Calculated properties

Formula, Space group, Functional, Atomic volume [Å3/atom]
BaHf6Ta2Sb4S24, #2, r2SCAN, 26
Ag5Cu2I8, #111, r2SCAN, 34